compound, symmetry, system, functional, remark, result
MgRb2Cl2Br2, I4/mmm, -, TASK, -, hole effective mass mh* harmonically averaged over directions 2.396 m_0
Pb4AsI5, C2/m, -, PBEsol, -, hole effective mass mh* harmonically averaged over directions 0.197 m_0; polycrystalline shear modulus in the Voigt-Reuss-Hill approximation 9.86 GPa; Young's modulus (Voigt–Reuss–Hill average) 24.81 GPa; Poisson's ratio from the Hill-averaged bulk and shear moduli 0.258; longitudinal sound velocity vl (polycrystalline) 2.123 km/s
HgZn4SeTe4, P1, -, vdW-DF-cx, -, hole effective mass mh* harmonically averaged over directions 0.167 m_0
InLuI6, C2, -, mBEEF, -, hole effective mass mh* harmonically averaged over directions 1.281 m_0
AlRbS2, Ama2, -, r2SCAN, doubtful, hole effective mass mh* harmonically averaged over directions 2.490 m_0
Ge2SnF8, C2/m, "sheet, 1 layer", r2SCAN+rVV10, -, hole effective mass mh* harmonically averaged over directions 2.551 m_0
SnHf2Ca3N6, C2/m, -, MS0, -, hole effective mass mh* harmonically averaged over directions 0.463 m_0; formation energy referenced to the R-3m phases of CaHfN2 and CaSnN2 39.16 meV atom⁻¹
Cs2GeBr5I, I4mm, -, PBEsol, doubtful: the gap is so narrow that the bands may be inverted, hole effective mass mh* harmonically averaged over directions 0.776 m_0
Ca3SiO4Br2, P-1, -, HSE06, doubtful, hole effective mass mh* harmonically averaged over directions 1.076 m_0
GeS2, P21/c, -, r2SCAN+D3(BJ), doubtful, hole effective mass mh* harmonically averaged over directions 0.823 m_0
Ruddlesden–Popper Zr2Ba3O7, -, -, r2SCAN, doubtful, hole effective mass mh* harmonically averaged over directions 1.485 m_0
AlGa3InSb5, Cm, -, r2SCAN, -, hole effective mass mh* harmonically averaged over directions 0.083 m_0
In2MgSeSTe2, P1, -, PBEsol, doubtful, hole effective mass mh* harmonically averaged over directions 0.240 m_0
ZnMg2N2, C2/m, -, BEEF-vdW, doubtful, hole effective mass mh* harmonically averaged over directions 0.475 m_0
NiCl2, P63mc, "sheet, 1 layer", r2SCAN+rVV10+SOC, -, hole effective mass mh* harmonically averaged over directions 0.825 m_0; largest local spin magnetic moment μ_spin 1.564 Bohr magnetons; largest single-atom μ_orb (magnitude) 0.078 Bohr magnetons
ZrLi2Na2S3O, Cm, -, PBEsol, -, hole effective mass mh* harmonically averaged over directions 0.760 m_0
Mg5CaP4, P-3m1, -, LDA, -, hole effective mass mh* harmonically averaged over directions 0.308 m_0
Cu2LiCsBr4, I222, -, EV93, -, hole effective mass mh* harmonically averaged over directions 2.119 m_0
Si2S3, R-3, -, AK13, -, hole effective mass mh* harmonically averaged over directions 0.883 m_0
MgAl2Se4, R-3m, -, r2SCAN+D3(BJ), -, hole effective mass mh* harmonically averaged over directions 0.795 m_0
CaBa3O4, Pm-3m, -, rSCAN, -, hole effective mass mh* harmonically averaged over directions 0.909 m_0
In2K3Br5, I4/mmm, -, r2SCAN, -, hole effective mass mh* harmonically averaged over directions 0.445 m_0
ScLuS2Br2, Pmm2, "sheet, 2 monolayers", MS-B86bl, -, hole effective mass mh* harmonically averaged over directions 0.486 m_0
In2Al3P3Sb2, Imm2, -, PBEsol, -, hole effective mass mh* harmonically averaged over directions 0.289 m_0; formation energy referenced to the Imm2 phases of In5P3Sb2 and Al5P3Sb2 6.665 meV atom⁻¹
MgPb4S5, I4, -, PBEsol, -, hole effective mass mh* harmonically averaged over directions 0.273 m_0
Mn2CrSrF8, Cmmm, -, PBEsol, not the ground state; doubtful, hole effective mass mh* harmonically averaged over directions 2.795 m_0
FeGeOSe, Pca21, -, HSEsol, not the ground state, hole effective mass mh* harmonically averaged over directions 0.578 m_0; largest local spin magnetic moment μ_spin 3.423 Bohr magnetons
Sn2CaS5, Pmmn, "sheet, 1 monolayer", rVV10, -, hole effective mass mh* harmonically averaged over directions 0.657 m_0
Ga5InSe2S4, Cm, "sheet, 1 monolayer", HSE12, doubtful, hole effective mass mh* harmonically averaged over directions 2.562 m_0
ZnBeS2, Cm, -, r2SCAN, -, hole effective mass mh* harmonically averaged over directions 0.500 m_0
GaSF, R3m, "sheet, 1 monolayer", rVV10, -, hole effective mass mh* harmonically averaged over directions 0.380 m_0
BeZnMg6S8, Amm2, -, HSE06, doubtful, hole effective mass mh* harmonically averaged over directions 0.631 m_0